Computed values

- Ni9InSb2 (space group P-3m1, trigonal): PET-OMat-S (machine-learned potential) incompressibility 166 GPa